DFT results

Task: estimate the DFT (r2SCAN) result for the (1 1 0) facet of ZrTiCu [I4mm].
Answer: surface energy 2.0 J/m²

Q: What does DFT (r2SCAN) give for the (10-10) facet of Ru3Os [P6_3/mmc]?
A: The surface energy is 3.2 J/m².

Q: What does r²SCAN+rVV10 give for the (0 0 1) facet of carbon disulfide (CS2) [Cmce]?
A: The surface energy is 0.1 J/m².

Task: estimate the r²SCAN+rVV10 result for the (2 0 1) facet of NaAgTe [Pnma].
Answer: surface energy 0.5 J/m²

Q: What does DFT (r2SCAN) give for the (010) surface of HfGe11N16 [Pm]?
A: The surface energy is 2.2 J/m².

Q: What does DFT (r2SCAN) give for the (0 0 1) facet of Ni3Zn [I4/mmm]?
A: The surface energy is 2.2 J/m².

Q: What does r²SCAN+rVV10 give for the (2-1-12) facet of Zr6N [P-31m]?
A: The surface energy is 2.1 J/m².

Q: What does DFT (r2SCAN) give for the (01-12) facet of LiTaTeO6 [R3] (remark: may be polar)?
A: The surface energy is 1.4 J/m².